PBEsol+DMFT predicts that MnCo2Tl3 (P4/mmm) has a maximum PM-phase persistent d-shell moment of 3.460 Bohr magnetons and a largest equal-time local magnetic moment of any d shell of 3.607 Bohr magnetons.
PBEsol+DMFT gives Ir5Ni (Pm) (at 4 GPa) a maximum PM-phase persistent d-shell moment of 0.162 Bohr magnetons, a largest equal-time local magnetic moment of any d shell of 1.064 Bohr magnetons and an effective mass enhancement of 1.137.
PBEsol+DMFT gives Ag8Fe (I4/mmm, no. 139) a maximum PM-phase persistent d-shell moment of 2.818 Bohr magnetons and a largest equal-time local magnetic moment of any d shell of 2.878 Bohr magnetons.
PBEsol+DMFT gives Pt4Mo (R-3m, no. 166) a maximum PM-phase persistent d-shell moment of 0.118 Bohr magnetons, a largest equal-time local magnetic moment of any d shell of 1.773 Bohr magnetons and an effective mass enhancement of 1.030.
PBEsol+DMFT predicts that PtCr (P4/mmm, no. 123) ([001] axis strained uniaxially by -2%) has a maximum PM-phase persistent d-shell moment of 2.156 Bohr magnetons and a largest equal-time local magnetic moment of any d shell of 2.884 Bohr magnetons.
PBEsol+DMFT gives Pt2NiCo4Ru (R-3m, no. 166) a maximum PM-phase persistent d-shell moment of 1.644 Bohr magnetons, a largest equal-time local magnetic moment of any d shell of 1.917 Bohr magnetons and an effective mass enhancement of 5.476.
PBEsol+DMFT gives Al2FePd6 (Fmmm, no. 69) a maximum PM-phase persistent d-shell moment of 2.870 Bohr magnetons and a largest equal-time local magnetic moment of any d shell of 2.981 Bohr magnetons.
PBEsol+DMFT predicts that CoBa2O2Cl2 (I4/mmm, no. 139) has a maximum PM-phase persistent d-shell moment of 2.880 Bohr magnetons and a largest equal-time local magnetic moment of any d shell of 2.906 Bohr magnetons.
PBEsol+DMFT predicts that VGe2 (I4/mmm) has a maximum PM-phase persistent d-shell moment of 0.207 Bohr magnetons, a largest equal-time local magnetic moment of any d shell of 1.903 Bohr magnetons and an effective mass enhancement of 1.251.
PBEsol+DMFT gives WNb2S4Te2 (P3m1, no. 156) a maximum PM-phase persistent d-shell moment of 0.269 Bohr magnetons, a largest equal-time local magnetic moment of any d shell of 1.693 Bohr magnetons and an effective mass enhancement of 1.147.
PBEsol+DMFT gives Ni2VSi3 (Fmmm, no. 69) a maximum PM-phase persistent d-shell moment of 0.737 Bohr magnetons, a largest equal-time local magnetic moment of any d shell of 2.037 Bohr magnetons and an effective mass enhancement of 1.614.
PBEsol+DMFT predicts that W3Co2Al3 (P-62m) has a maximum PM-phase persistent d-shell moment of 0.149 Bohr magnetons, a largest equal-time local magnetic moment of any d shell of 1.460 Bohr magnetons and an effective mass enhancement of 1.129.
PBEsol+DMFT gives Cu3CaO4 (Cmmm, no. 65) ([010] axis strained uniaxially by -0.5%) a maximum PM-phase persistent d-shell moment of 0.470 Bohr magnetons, a largest equal-time local magnetic moment of any d shell of 0.911 Bohr magnetons and an effective mass enhancement of 3.596.
PBEsol+DMFT predicts that AlCu2Pt2Co (Fmm2, no. 42) has a maximum PM-phase persistent d-shell moment of 0.872 Bohr magnetons, a largest equal-time local magnetic moment of any d shell of 1.590 Bohr magnetons and an effective mass enhancement of 1.808.
PBEsol+DMFT predicts that Pt6Co5Mo (Immm, no. 71) (6 GPa) has a maximum PM-phase persistent d-shell moment of 1.397 Bohr magnetons, a largest equal-time local magnetic moment of any d shell of 1.809 Bohr magnetons and an effective mass enhancement of 2.457.
PBEsol+DMFT gives Pd5Mn2Sb (I4/mmm) a maximum PM-phase persistent d-shell moment of 3.980 Bohr magnetons and a largest equal-time local magnetic moment of any d shell of 4.066 Bohr magnetons.